Simulation summary

a-InGaZnO4 at a low density of 4.75 g/cm³, In atom (neighbours O at 2.04, 2.13, 2.18, 2.29 and 2.34 Å; H at 1.97 Å; nearest metal Ga at 3.04 Å; 1.97 Å from the defect) at an O vacancy holding one H (charge 0; as H on metal; the missing O was bonded to 2 In and 1 Zn; nearest metals Zn at 1.7 Å, In at 2.3 Å, In at 2.4 Å, Ga at 3.2 Å and Ga at 3.7 Å) by DFT-r2SCAN (remark: a learned potential made the glass; this form is never the stable one in HSE06) => integrated s spin density within the atom's PAW sphere 0.010 electrons, on-site p spin magnetisation within the PAW radius 0.011 electrons, l = 2 spin population in the atom's PAW augmentation sphere 0.006 electrons
amorphous In-Ga-Zn oxide (In:Ga:Zn = 1:2:1), In atom (neighbours O at 2.05, 2.15, 2.16, 2.17, 2.31 and 2.42 Å; nearest metal Zn at 3.13 Å; 4.06 Å from the defect) at an O vacancy (charge +1; the missing O was bonded to 3 Ga; nearest metals Ga at 1.8 Å, Ga at 1.8 Å, Ga at 2.4 Å, Ga at 3.3 Å and Zn at 3.4 Å) by LAK on r2SCAN geometries (remark: a learned potential made the glass; this form is never the stable one in HSE06) => integrated s spin density within the atom's PAW sphere 0.000 electrons, on-site p spin magnetisation within the PAW radius 0.000 electrons, l = 2 spin population in the atom's PAW augmentation sphere 0.000 electrons
Ga2O3 in the amorphous state, Ga atom (neighbours O at 1.78, 1.86, 1.87 and 1.89 Å; nearest metal Ga at 3.14 Å; 6.7 Å from the defect) at an O vacancy holding one H (charge 0; as H on metal; the missing O was bonded to 3 Ga; nearest metals Ga at 1.7 Å, Ga at 1.8 Å, Ga at 2.4 Å, Ga at 3.0 Å and Ga at 3.2 Å) by LAK on r2SCAN geometries (remark: a learned potential made the glass; this form is never the stable one in HSE06) => integrated s spin density within the atom's PAW sphere 0.002 electrons, on-site p spin magnetisation within the PAW radius 0.003 electrons, l = 2 spin population in the atom's PAW augmentation sphere 0.002 electrons
In-Ga-Zn oxide (amorphous, 1:3:2 metal atomic ratio), In atom (neighbours O at 2.05, 2.14, 2.18, 2.18, 2.25 and 2.51 Å; nearest metal Ga at 2.93 Å; 5.22 Å from the defect) at an O vacancy holding one H (charge 0; as H on metal; the missing O was bonded to 3 Ga; nearest metals Ga at 1.9 Å, Ga at 1.9 Å, Ga at 2.0 Å, Ga at 3.3 Å and Ga at 3.3 Å) by DFT-r2SCAN (remark: a learned potential made the glass; it may ionize in a larger cell; this form is never the stable one in HSE06) => integrated s spin density within the atom's PAW sphere 0.010 electrons, on-site p spin magnetisation within the PAW radius 0.003 electrons, l = 2 spin population in the atom's PAW augmentation sphere 0.001 electrons